First-principles data

Compound & Symmetry & System & Method & Result \\
\hline
In₆TeS₂Se₃ & - & free-standing 2D crystal, biaxial in-plane strain ε = -1.2% & PBE & strain energy per atom 2.202 meV atom⁻¹; average in-plane stress (tensile positive) -0.799 N/m \\
ZrWTi₂C₄ & R3̄m & +3% biaxial strain in (0001), no Poisson relaxation & PBEsol & mean density of states in a window of roughly ±0.2 eV centred on EF 0.317 states/eV per atom; strain energy per atom 37.86 meV atom⁻¹; avg. in-plane stress (+ = tension) 17.93 GPa \\